Computed values

crystal  space group  case  functional  work function Φ [eV]
HoTi2Ga4  I4/mmm  (112)-oriented surface  DFT (r2SCAN)  4.0
Y3As2Te  P-3m1  (10-13)-oriented surface  DFT (r2SCAN)  3.4
Nb4W2Mo3  P-3m1  (01-13)-oriented surface  DFT (r2SCAN)  4.6
YZnSn  P63/mmc  (10-12)-oriented surface  DFT (r2SCAN)  4.1